Simulation summary

Within transition-state theory on optB88-vdW//r2SCAN+rVV10 (no better than guessing on published processes), the initial uptake of Mo(CO)6 after the inhibitor thiophene (100 Pa; a layer with a one-molecule gap in each cell wherever it stays) on clean W(110) vs. a-Si3N4 bearing 4.3 NH2/nm² and 4.3 NH/nm² (precursor at 10 Pa) (remark: r2SCAN+rVV10 missed its lab check on sticking probabilities; first steps on ideal surfaces, not a film's selectivity; one patch of a glass that a learned potential made; the slab has a lower form; this approach missed its lab check on selectivity; uptake on W(110) may be too high) is found to have a log10 of the uptake rate on W(110) over that on Si3N4 (150 °C) of 10.4, a log10 of the uptake rate on W(110) over that on Si3N4 (250 °C) of 9.2 and a log10 of the uptake rate on W(110) over that on Si3N4 (350 °C) of 8.4.